Computed values

According to rev-vdW-DF2, the band of the symmetric Ru-C stretch of CH bonded to two C and Ru (one mode per cell) at the reacting site after the step O-H* + Ru(EtCp)2 → O-Ru(EtCp)* + EtCpH on OH-terminated α-Al2O3(0001) with 15.3 bridging OH nm⁻² (1.4 nm² per periodic cell) (remark: the product may have lower forms) has a mean length of the stretching bonds of 2.114 Å. At the rev-vdW-DF2 level, the band of the Hf-N stretch of NH2 bonded to Hf (mixed with the rock of CH3 bonded to N; 2 modes per cell) at the reacting site before the step N-Hf(NH2)(NMe2)2* + NH3 → N-Hf(NH2)2(NMe2)* + HNMe2 (earlier: Hf(NMe2)4 binds at N-H and loses NMe2 as HNMe2, then NH3 replaces the grafted group's NMe2 with NH2, releasing HNMe2) on β-Si3N4(0001) with NH2 and NH coverages of 6.0 and 6.0 nm⁻² (1.5 nm² per periodic cell) shows a mean length of the stretching bonds of 2.114 Å. At the r2SCAN+rVV10 level, the band of the O-H stretch of OH bonded to Si (one mode per cell) at the reacting site after the step Hf-O-H* + ZrCl4 → Hf-O-ZrCl3* + HCl (earlier: HfCl4 binds at O-H and loses Cl as HCl, then H2O replaces the grafted group's Cl with OH, releasing HCl (three times)) on OH-terminated α-cristobalite SiO2(101) with 4.9 single Si-OH groups per nm² (1.6 nm² per periodic cell) (remark: the product may have lower forms) shows a mean length of the stretching bonds of 0.962 Å and a Cartesian force constant between the bond's two atoms (along the bond) of 49.9 eV/Å². At the rev-vdW-DF2 level, the band of the antisymmetric In-O stretch of O bonded to Hf and three In (mixed with the In-O stretch of O bonded to Hf and two In; one mode per cell) at the reacting site after the step HfCl4 → HfCl3* + Cl* on bare (111) surface of bixbyite In2O3 (1.8 nm² per periodic cell) (remark: the product may have lower forms) shows a mean length of the stretching bonds of 2.203 Å. According to r2SCAN+rVV10, the band of the C-C stretch of CH bonded to two C and Ru (mixed with the bend of CH bonded to two C and Ru; the 3rd highest in wavenumber of 3 such; 2 modes per cell) at the reacting site after the step Si-H* + Ru(EtCp)(dmpd) → Si-Ru(EtCp)* + Hdmpd (dmpd = 2,4-dimethylpentadienyl) on Si(100)-(2×1), with one H on each dimer atom (1.2 nm² cell) (remark: the product may have lower forms) has a mean length of the stretching bonds of 1.438 Å, a Cartesian force constant between the bond's two atoms (along the bond) of 26.5 eV/Å² and a share of the named motion in the band of 47 %. According to GGA-PBEsol, the band of the antisymmetric Mo-O stretch of O bonded to three Mo (the higher in wavenumber of 2 such; one mode per cell) at the reacting site after the step OMe* → O* + CH3* (earlier: OMe is adsorbed alone) on clean Mo(110) surface (1.1 nm² per periodic cell) (remark: the product may have lower forms) has a mean length of the stretching bonds of 2.038 Å. At the GGA-PBEsol level, the band of the antisymmetric N-C stretch of CH3 bonded to N (mixed with the rock of CH3 bonded to N; the higher in wavenumber of 2 such; 4 modes per cell) at the reacting site after the step Hf(NMe2)4 → Hf(NMe2)3* + NMe2* on bare buckled-dimer Ge(100)-p(2×2) surface (1.3 nm² per periodic cell) (remark: another conformer than in r2SCAN+rVV10; the product may have lower forms) shows a mean length of the stretching bonds of 1.448 Å. At the rev-vdW-DF2 level, the band of the C-H stretch of CH bonded to two C and two W (mixed with the C-H stretch of CH bonded to two C and W; one mode per cell) at the reacting site after the step aniline → NHPh* + H* (aniline dissociates at a bond to H) on clean W(110) surface (1.1 nm² per periodic cell) (remark: the product may have lower forms) shows a mean length of the stretching bonds of 1.101 Å. According to GGA-PBEsol, the band of the Hf-O stretch of OH bonded to Hf and Ru (one mode per cell) at the reacting site after the step O-H* + Ru(EtCp)(dmpd) → O-Ru(EtCp)* + Hdmpd (dmpd = 2,4-dimethylpentadienyl) on hydroxylated monoclinic HfO2(-111), with 2.3 terminal OH and 2.3 bridging OH per nm² (1.3 nm² cell) (remark: the product may have lower forms) has a mean length of the stretching bonds of 2.076 Å. At the rev-vdW-DF2 level, the band of the N-H stretch of hydrogen-bonded NH bonded to three Al (one mode per cell) at the reacting site before the step N-H* + N-Hf(NH2)3* → (N)2Hf(NH2)2* + NH3 (earlier: HfCl4 binds at N-H and loses Cl as HCl, then NH3 replaces the grafted group's Cl with NH2, releasing HCl (three times)) on AlN(10-10) passivated with one NH2 group on every outermost Al and one H atom on every outermost N (0.9 nm² per periodic cell) shows a mean length of the stretching bonds of 1.047 Å. According to GGA-PBEsol, the band of the C-C stretch of CH3 bonded to C (mixed with the twist of SiH2 bonded to N and O; Si-N stretch of NH bonded to C and Si; the 3rd highest in wavenumber of 4 such; one mode per cell) at the reacting site before the step O-SiH2(NHtBu)* + H2O → O-SiH2(OH)* + tBuNH2 (earlier: SiH2(NHtBu)2 binds at O-H and loses NHtBu as tBuNH2) on a-InGaZnO4 (6.9 OH/nm²) (1.2 nm² per periodic cell) (remark: one small patch, and a learned potential made the glass) has a mean length of the stretching bonds of 1.529 Å. At the r2SCAN+rVV10 level, the band of the symmetric Ru-Mo stretch of Mo bonded to two Cl and four Ru (mixed with the symmetric Mo-Cl stretch of Cl bonded to Mo and Ru; one mode per cell) at the reacting site after the step MoCl3* → MoCl2* + Cl* (earlier: MoCl5 dissociates at its bond to Cl, then the fragment gives Cl to the face) on clean Ru(0001) surface (1.0 nm² per periodic cell) (remark: other bonds also changed, which the equation doesn't show; the product may have lower forms) shows a mean length of the stretching bonds of 2.321 Å, a Cartesian force constant between the bond's two atoms (along the bond) of 9.5 eV/Å² and a share of the named motion in the band of 45 %. At the r2SCAN+rVV10 level, the band of the antisymmetric Ga-N stretch of NH bonded to three Ga (2 modes per cell) at the reacting site after the step H2O(g) → OH* + H* (at two bonded surface atoms (bare Ga and bare N)) on clean GaN(10-10) surface (1.3 nm² per periodic cell) (remark: the product may have lower forms) shows a mean length of the stretching bonds of 1.946 Å and a Cartesian force constant between the bond's two atoms (along the bond) of 8.9 eV/Å². At the GGA-PBEsol level, the band of the N-C stretch of C bonded to two C and N (mixed with the C-C stretch of CH bonded to two C; one mode per cell) at the reacting site after the step aniline → NHPh* + H* (aniline dissociates at a bond to H) on clean Cu(111) surface (0.9 nm² per periodic cell) (remark: the product may have lower forms) shows a mean length of the stretching bonds of 1.404 Å. At the r2SCAN+rVV10 level, the band of the C-C stretch of CH bonded to two C and Ru (the lower in wavenumber of 2 such; 2 modes per cell) at the reacting site after the step RuCp2 → C10H9Ru* + H* (RuCp2 dissociates at a C-H bond of a ring) on iridium(111) carrying a quarter monolayer of oxygen in fcc hollows, (2×2) (1.0 nm² per periodic cell) (remark: the product may have lower forms) shows a mean length of the stretching bonds of 1.430 Å, a Cartesian force constant between the bond's two atoms (along the bond) of 27.3 eV/Å² and a share of the named motion in the band of 78 %. At the GGA-PBEsol level, the band of the antisymmetric C-H stretch of CH3 bonded to Si (6 modes per cell) at the reacting site after the step S-H* + SiMe3(NMe2) → S-SiMe3* + HNMe2 on zinc-blende ZnS(110) with 1 ML of H2S (one per surface Zn), one-third dissociated into SH and H (1.2 nm² per periodic cell) (remark: the product may have lower forms) shows a mean length of the stretching bonds of 1.104 Å. At the rev-vdW-DF2 level, the band of the symmetric Rh-C stretch of CH2 bonded to C and two Rh (mixed with the skeletal bend at CH2 bonded to C and two Rh; skeletal bend at Rh bonded to C and 9 Rh; one mode per cell) at the reacting site before the step Et* + H* → C2H6 (earlier: C2H6 dissociates at a bond to H) on clean Rh(111) surface (1.0 nm² per periodic cell) shows a mean length of the stretching bonds of 2.144 Å.